DFT results

We ran RPBE//rev-vdW-DF2 on TiCpCl3 adsorbed on Al-terminated Al3Ti(110) precovered with 2.9 CH3CH(CH2)CH3 per nm² (1.4 nm² cell) (remark: the same calculation in rev-vdW-DF2 missed its lab check on clean surfaces; the program warned about an electronic state; the search may have missed a lower arrangement of the layer) and found that its adsorption energy (negative values indicate binding) is 0.76 eV and its ΔE_ads relative to the clean surface (positive = weaker adsorption) is 0.87 eV. We ran rev-vdW-DF2 + harmonic transition-state theory on S out-diffusion at the Al-terminated (110) face of γ-TiAl (indices of the four-atom cell, 1.5 S atoms/nm², from its most stable site up to 2.15 Å deep to that on the surface) (remark: not checked against measurements; metastable, as a structure with a displaced host atom lies lower; the saddle leads to a state with a displaced host atom) and found that its decimal logarithm of the rate constant k in reciprocal seconds at 200 °C is 4.9, its decimal logarithm of the rate constant k in reciprocal seconds at 300 °C is 6.3 and its decimal logarithm of the rate constant k in reciprocal seconds at 400 °C is 7.3. When a C atom (bonded to H, 2 C and Hf, and to Ru of the surface) of intact adsorbed Hf(MeCp)2Me(OMe) on clean Ru(0001) surface (coverage 0.63 per nm²) is calculated with r2SCAN on r2SCAN+rVV10 geometries (remark: partly dissociated, with a bond stretched by over 18%; at best metastable, as a reacted form is lower), the Q_Bader of C (ground state) is -0.34 e, the Bader charge of C with the core hole (hole charge included) is -1.29 e and the adsorbate's uptake of Bader electrons in response to core ionisation (overstates the charge transfer) is 0.67. We ran rev-vdW-DF2 on the reaction Ni(CH2CHCH2)(Cp)* → Ni(cyclo[CCHCHCHCH])(CH2CHCH2)* + H* on Ni-terminated δ-Ni2Si(100) (axes b < a < c) precovered with 7.6 H per nm² (1.05 nm² cell) (remark: this method missed its lab check on clean surfaces' barriers; the layer rearranges into a higher form than its reference, and a lower one may exist; an adsorbate's ring lies on the surface, and has nearly left its metal; DFT didn't follow the whole path) and found that its energy barrier for the surface reaction from the adsorbed initial state is 1.29 eV.